Computed values

formula  case  theory  remark  segregation energy from an interstitial site in bulk IrAl (negative if bound) (most stable site) [eV]
H in an interstitial site of the Σ3 (111)[1-10] symmetrical tilt boundary in CsCl-structured IrAl  one impurity atom per 0.62 nm²  r2SCAN  not checked against measurements  -1.62